DFT results

m-hafnia, complex formed by a calcium-for-hafnium substitution and a niobium-for-hafnium substitution, charge -2, spin 1/2, about C1 symmetry, nucleus: O with 1 Hf at 1.98 Å, 1 Nb at 1.99 Å and 1 Ca at 2.33 Å, 1.99 Å from the atom with the most spin by r2SCAN on HSE06 geometries (remark: the sign means little, as η is near 1) => eQV_zz/h at the ¹⁷O nucleus 1.87 MHz
HfSiO4 (I41/amd), Si on Hf's site next to Si on Hf's site, charge -1, spin 1/2, about C1 symmetry, nucleus: O with 2 Si at 1.64 to 2.07 Å and 1 Hf at 2.18 Å, 2.07 Å from the atom with the most spin by r2SCAN on HSE06 geometries (remark: this charge is never the stable one) => eQV_zz/h at the ¹⁷O nucleus 3.76 MHz, local spin population from Voronoi analysis 0.068 electrons
alpha-aluminum oxide (#167), complex formed by a magnesium-for-aluminum substitution and a zinc-for-aluminum substitution, charge +1, spin 3/2, about C1 symmetry, nucleus: O with 3 Al at 1.88 to 2.05 Å, 6.18 Å from the atom with the most spin by r2SCAN on HSE06 geometries => eQV_zz/h at the ¹⁷O nucleus -9.06 MHz, local spin population from Voronoi analysis 0.546 electrons
HZO (#7), complex formed by a tungsten-for-hafnium substitution and an yttrium-for-zirconium substitution, polar orthorhombic phase, Hf and Zr in alternate (001) planes, charge -1, spin 1, about C1 symmetry, nucleus: O with 1 W at 2.10 Å, 2 Zr at 2.15 to 2.30 Å and 1 Hf at 2.22 Å, 2.1 Å from the atom with the most spin by DFT-HSE06 (remark: the sign means little, as η is near 1) => eQV_zz/h at the ¹⁷O nucleus -1.50 MHz, EFG asymmetry parameter η 0.99
monoclinic ZrO2 (P21/c), C on O's site next to Y on Zr's site, charge 0, spin 1/2, on the O site with 3 Zr at a mean 2.09 Å, about C1 symmetry, nucleus: O with 3 Zr at 2.04 to 2.15 Å, 2.74 Å from the atom with the most spin by DD-PBE0 on HSE06 geometries (remark: the sign means little, as η is near 1) => eQV_zz/h at the ¹⁷O nucleus 0.52 MHz
alpha-quartz silicon dioxide, complex formed by a gallium-for-silicon substitution and a phosphorus-for-silicon substitution, charge +1, spin 1/2, about C1 symmetry, nucleus: O with 2 Si at 1.59 to 1.64 Å, 2.59 Å from the atom with the most spin by r2SCAN on HSE06 geometries (remark: HSE06, which gave the structure, may spread the hole too far) => eQV_zz/h at the ¹⁷O nucleus -4.83 MHz, local spin population from Voronoi analysis 0.045 electrons
magnesia, complex formed by a lithium-for-magnesium substitution and a nitrogen-for-oxygen substitution, charge -1, spin 1/2, about C4v symmetry, nucleus: O with 5 Mg at 2.04 to 2.08 Å and 1 Li at 2.17 Å, 3.03 Å from the atom with the most spin, mean of 4 alike by r2SCAN on HSE06 geometries => eQV_zz/h at the ¹⁷O nucleus 0.44 MHz, local spin population from Voronoi analysis 0.017 electrons
β-Ga2O3 (C2/m), Li on Ga's site next to a vacancy of O, charge -1, spin 1/2, on the O site with 3 Ga at a mean 1.91 Å and the Ga site with 6 O at a mean 2.00 Å, about C1 symmetry, nucleus: O with 3 Ga at 1.83 to 1.95 Å, 3.26 Å from the atom with the most spin by r2SCAN on HSE06 geometries (remark: this charge is never the stable one) => eQV_zz/h at the ¹⁷O nucleus 4.90 MHz, local spin population from Voronoi analysis 0.026 electrons